Task: estimate the MACE-MPA-0+D3(BJ) (machine-learned potential) result for Mg₂Zn₄SSe₅ [P3m1, no. 156] (under biaxial strain of +0.8% in the (0001) plane).
Answer: volume 24 A^3/atom

Task: estimate the HSE06@PBE result for a 2D sheet of GaS (in the GaSe lattice).
Answer: conduction band minimum below the vacuum level 4.5 eV

Task: estimate the DFT (PBE) result for Al2AsSb [P3m1].
Answer: volume 27 A^3/atom

Task: estimate the DFT (PBE) result for Pd₆GeSi₂ [P6̄, no. 174] (under biaxial strain of -1.5% in the (0001) plane).
Answer: volume 15 A^3/atom

Q: What does r2SCAN meta-GGA give for PbTiN2 [P4/nmm]?
A: The calculated band-gap energy is 0.4 eV.

Q: What does DFT-LDA give for Cu4SbAs [P4mm] (+0.75% biaxial strain in the (001) plane)?
A: The average DOS within approximately ±0.2 eV of the Fermi level is 0.340 states/eV per atom.

Task: estimate the rigid-ion Morse (force field) result for Mg₂SiGeO₆ [R3, no. 146].
Answer: volume 9 A^3/atom

Q: What does DFT (PBEsol) give for Ca₄CI₄ [I4/mmm, no. 139]?
A: The unit cell dimension a is 5.334 Å, the lattice constant c is 17.95 Å, the ρ is 4.421 g/cm^3 and the mean NN distance is 2.899 Å.